Calculated properties

amorphous In-Ga-Zn oxide (In:Ga:Zn = 1:4:1), O atom (bonded to 1 In, 1 Ga and 1 Zn; 3.58 Å from the defect) (the higher in coupling of 2 such) at an O vacancy (charge +2; the missing O was bonded to 2 Ga and 1 Zn; nearest metals Zn at 2.0 Å, Ga at 2.3 Å, Ga at 2.6 Å, In at 3.0 Å and Ga at 3.7 Å) by r2SCAN (remark: such values missed their lab check; a learned potential made the glass; includes a lasting rearrangement of the glass) => ¹⁷O C_Q 5.92 MHz, asymmetry parameter η of the electric field gradient tensor 0.48
amorphous Ga-Zn mixed oxide with a molar Ga-to-Zn ratio of 2:1, O atom (bonded to 2 Ga and 1 Zn; 3.36 Å from the defect) at an O vacancy (charge 0; the missing O was bonded to 2 Ga and 1 Zn; nearest metals Ga at 1.4 Å, Ga at 1.5 Å, Zn at 2.1 Å, Zn at 3.1 Å and Ga at 3.1 Å) by LAK on r2SCAN geometries (remark: such values missed their lab check; a learned potential made the glass) => ¹⁷O C_Q 5.57 MHz